Computed values

Ba2IrNiO6 (space group Fm-3m)
functional: PBEsol
density of states within about 0.2 eV of the Fermi level: 0.333 states/eV per atom
spin polarisation near the Fermi level: 54.45 %
largest spin moment on one atom: 1.677 μB

In2Te (space group Cmcm), (100) biaxial strain, ε = +1%
functional: PBEsol
density of states within about 0.2 eV of the Fermi level: 0.413 states/eV per atom
energy relative to the unstrained cell: 0.854 meV/atom
mean in-plane stress, positive in tension: 0.535 GPa

TiNbVBi (space group I4/mmm), +1% biaxial strain in the (100) plane
functional: MGGAC
density of states within about 0.2 eV of the Fermi level: 0.704 states/eV per atom

TaNbN2 (space group Pmm2)
functional: r²SCAN+SOC
density of states within about 0.2 eV of the Fermi level: 0.036 states/eV per atom

Ni2AuSn (space group Cmcm)
functional: r²SCAN-L
density of states within about 0.2 eV of the Fermi level: 0.544 states/eV per atom

Y3SbBi2 (space group P-3m1)
functional: LDA
density of states within about 0.2 eV of the Fermi level: 0.155 states/eV per atom

V4NbGe4 (space group I4/m)
functional: rMGGAC
density of states within about 0.2 eV of the Fermi level: 0.751 states/eV per atom

NaPd3B (space group P6/mmm)
functional: LDA
density of states within about 0.2 eV of the Fermi level: 0.211 states/eV per atom

Ga3NAs2 (space group P3m1), -1.2% biaxial strain in the (10-10) plane
functional: PBEsol
density of states within about 0.2 eV of the Fermi level: 0.092 states/eV per atom
energy relative to the unstrained cell: 2.505 meV/atom
mean in-plane stress, positive in tension: -1.750 GPa

AuNiTe2 (space group R-3m)
functional: HSE06
density of states within about 0.2 eV of the Fermi level: 0.487 states/eV per atom
mean Fermi velocity: 7.252 10⁵ m/s

MgSc3Cu2 (space group P4/mmm)
functional: OFR2
density of states within about 0.2 eV of the Fermi level: 0.670 states/eV per atom

Ca3PdAs4 (space group Immm)
functional: HSE06
remark: doubtful
density of states within about 0.2 eV of the Fermi level: 0.139 states/eV per atom

MoP (space group P-6m2), +1.5% shear strain between [0001] and [11-20]
functional: LDA
density of states within about 0.2 eV of the Fermi level: 0.381 states/eV per atom
mean Fermi velocity: 6.344 10⁵ m/s
Drude plasma energy (mean over directions): 5.598 eV
resistivity times mean free path, ρλ (mean over directions): 11.01 10⁻¹⁶ Ω m²
energy relative to the unstrained cell: 1.804 meV/atom
shear stress: 2.785 GPa

L12 Pt3Ag (space group Pm-3m), +2% strain applied along the [110] axis
functional: LAK
density of states within about 0.2 eV of the Fermi level: 0.941 states/eV per atom
mean Fermi velocity: 4.032 10⁵ m/s
energy relative to the unstrained cell: 2.171 meV/atom
uniaxial stress, positive in tension: 1.977 GPa

3R-TaS2 (space group R3m), -3% uniaxial strain along [0001]
functional: r²SCAN+D3(BJ)
density of states within about 0.2 eV of the Fermi level: 0.750 states/eV per atom
mean Fermi velocity: 2.709 10⁵ m/s
energy relative to the unstrained cell: 3.261 meV/atom
uniaxial stress, positive in tension: -1.966 GPa

GeSbTe3 (space group R3m), -1.6% strain applied along the [1-100] axis
functional: LDA
density of states within about 0.2 eV of the Fermi level: 0.518 states/eV per atom
energy relative to the unstrained cell: 0.888 meV/atom
uniaxial stress, positive in tension: -0.627 GPa

Cu3Cd (space group Pm-3m)
functional: WC
density of states within about 0.2 eV of the Fermi level: 0.291 states/eV per atom

MnRuZn4 (space group P4/mmm)
functional: HSEsol
remark: doubtful: it relaxed to a cell whose proportions differ from the given one's by over 8%
density of states within about 0.2 eV of the Fermi level: 0.309 states/eV per atom
spin polarisation near the Fermi level: -23.38 %
largest spin moment on one atom: 4.338 μB

MgSc2Ru (space group P4/mmm)
functional: HSE06
density of states within about 0.2 eV of the Fermi level: 0.285 states/eV per atom
mean Fermi velocity: 5.057 10⁵ m/s

ReMoS3Te (space group P3m1), at 6 GPa
functional: LDA
density of states within about 0.2 eV of the Fermi level: 0.326 states/eV per atom

Au2Al (space group Fm-3m)
functional: PBEsol
density of states within about 0.2 eV of the Fermi level: 0.334 states/eV per atom
mean Fermi velocity: 13.07 10⁵ m/s
Drude plasma energy (mean over directions): 9.217 eV
resistivity times mean free path, ρλ (mean over directions): 7.704 10⁻¹⁶ Ω m²

Y2ScGa6 (space group P6/mmm)
functional: LDA (VWN)
density of states within about 0.2 eV of the Fermi level: 0.456 states/eV per atom

SrLaAuIn (space group F-43m)
functional: r²SCAN-L
density of states within about 0.2 eV of the Fermi level: 0.759 states/eV per atom
mean Fermi velocity: 4.118 10⁵ m/s

Ta5Ge (space group Cmmm), at the lattice parameters of Ta5Sn
functional: r2SCAN
density of states within about 0.2 eV of the Fermi level: 0.637 states/eV per atom

Mn2SiMoC4 (space group P3m1)
functional: BLYP
density of states within about 0.2 eV of the Fermi level: 0.584 states/eV per atom
spin polarisation near the Fermi level: -9.93 %
largest spin moment on one atom: 2.252 μB

V3NbN4 (space group Pmm2)
functional: PBEsol
density of states within about 0.2 eV of the Fermi level: 0.159 states/eV per atom

RhIr7 (space group Fm-3m)
functional: PBEsol+SOC
density of states within about 0.2 eV of the Fermi level: 0.976 states/eV per atom

Pd5Sn (space group R32)
functional: r²SCAN+SOC
density of states within about 0.2 eV of the Fermi level: 0.578 states/eV per atom

AuNiSb (space group F-43m)
functional: MS2
density of states within about 0.2 eV of the Fermi level: 0.503 states/eV per atom
mean Fermi velocity: 7.992 10⁵ m/s

Ca2CuO3 (space group Immm), +1.5% uniaxial strain along [001]
functional: mBEEF
density of states within about 0.2 eV of the Fermi level: 0.120 states/eV per atom

PdSe2F (space group C222_1), +1% strain applied along the [100] axis
functional: LDA
density of states within about 0.2 eV of the Fermi level: 0.530 states/eV per atom

NiPtAl2 (space group P4/mmm), +1.6% strain applied along the [001] axis
functional: r²SCAN+rVV10
density of states within about 0.2 eV of the Fermi level: 0.426 states/eV per atom
mean Fermi velocity: 6.423 10⁵ m/s
energy relative to the unstrained cell: 1.071 meV/atom
uniaxial stress, positive in tension: 1.317 GPa